Calculated properties

[PBEsol on HSE06 geometries] wurtzite ZnO (space group P63mc), Cu on Zn's site, charge 0, spin 1/2, about Cs symmetry, nucleus: Zn with 4 O at 1.97 to 1.98 Å, 3.22 Å from the atom with the most spin, mean of 2 alike (remark: not a gapped ground state in this method; its structure isn't quite that of the measured centre; the isotropic part lacks core polarization): isotropic hyperfine coupling constant of ⁶⁷Zn = -0.23 MHz, ⁶⁷Zn anisotropic hyperfine constant b (A∥ = a + 2b) = 0.90 MHz
[DD-PBE0 on HSE06 geometries] InGaZnO4 (space group P2/m, no. 10), N incorporated on the O sublattice next to a Zn antisite on the Ga site, Ga and Zn ordered in rows, charge +3, spin 1/2, on the O site with 1 Ga and 3 In at a mean 2.15 Å, about C1 symmetry, nucleus: Zn with 4 O at 1.88 to 2.07 Å, part of the defect, 2.74 Å from the atom with the most spin (remark: the isotropic part lacks core polarization): isotropic hyperfine coupling constant of ⁶⁷Zn = 2.84 MHz, ⁶⁷Zn anisotropic hyperfine constant b (A∥ = a + 2b) = 0.54 MHz
[HSE06] 4H-SiC, Zn incorporated on the Si sublattice, 4H polytype, charge -1, spin 1/2, on the hexagonal site of Si, about Cs symmetry, nucleus: Zn with 4 C at 2.00 to 2.17 Å, part of the defect, 2.17 Å from the atom with the most spin (remark: the isotropic part lacks core polarization): isotropic hyperfine coupling constant of ⁶⁷Zn = -36.9 MHz, ⁶⁷Zn anisotropic hyperfine constant b (A∥ = a + 2b) = 10.9 MHz
[DD-PBE0 on HSE06 geometries] Si-I, Sn at a substitutional site next to Zn at a substitutional site, charge -1, spin 1/2, about C3v symmetry, nucleus: Zn with 3 Si at 2.33 to 2.34 Å and 1 Sn at 2.66 Å, part of the defect, 2.66 Å from the atom with the most spin (remark: the isotropic part lacks core polarization): isotropic hyperfine coupling constant of ⁶⁷Zn = 11.5 MHz, ⁶⁷Zn anisotropic hyperfine constant b (A∥ = a + 2b) = 9.61 MHz